Computed values

Ir(111), with a quarter layer of O in fcc hollows (2×2), surface Ir atom (bonded to 9 Ir, and to Br of the adsorbate; 1.2 Å below the adsorbate-free surface's top heavy atom; one of 2 alike) beside reacted HBr (split into Br (on Ir) and H (on O)), coverage 0.98 per nm² / r2SCAN on r2SCAN+rVV10 geometries (remark: other products may be lower) / Ir Bader charge (ground state): 0.02 e / final-state partial charge on Ir from Bader analysis, including the charge of the core hole: -0.14 e / range of initial-state Ir 4f7/2 core-level shifts among like atoms (max − min): 0.19 eV